tetragonal TlInSe2 by r²SCAN → energy of formation -0.7 eV/atom
dimorphite (As4S3) (Pnma), temperature: 600, bands: hse06, doping: 21 by Boltzmann transport at a constant relaxation time (r2SCAN's bands fitted to HSE06's, with spin-orbit coupling) → Seebeck coefficient with 10²¹ holes per cm³ at 600 K from the bands alone 109 μV/K, conductivity mass with 10²¹ holes per cm³ at 600 K 2.10 mₑ, complexity factor with 10²¹ holes per cm³ at 600 K 0.9, peak power factor with holes at 600 K for 10 fs 17.8 μW/(cm K²), peak power factor with holes at 600 K for 10 fs along the best axis 30.9 μW/(cm K²), ratio of the best axis's peak power factor with holes at 600 K to the worst axis's at that doping 8.9
MgHfZrN3 (C2/m) by r²SCAN → contrast of the reflectance between polarisations at 555 nm 9 points
Au2GaAlO4 (P-3m1) by HSE06 → calculated band gap 1.4 eV
OsIr3Al4 (Im-3m), (100)-oriented surface by PBEsol → surface energy 3.1 J/m2
Hf14Zr2C9 (R-3m) by r²SCAN → energy of formation -0.8 eV/atom
Pt3TiO8 (R-3m) by Meep, on r2SCAN with the gap of HSE06 → wire-grid extinction ratio at 193 nm 36.6 dB, wire-grid transmittance at 193 nm 23 %
Mg2InSbN4 (I-42m) by r²SCAN → density 5.09 g/cm³, energy above competing phases 29 meV/atom, cohesive energy 3.86 eV/atom